SrPbZrVO6 (F-43m); vdW-DF-C09; net magnetic moment μ: 0.10 μ_B/atom
FeVSb2O8F2 (P-1, #2), on the lattice of FeVP2O8F2; HSE06; net magnetic moment μ: 0.21 μ_B/atom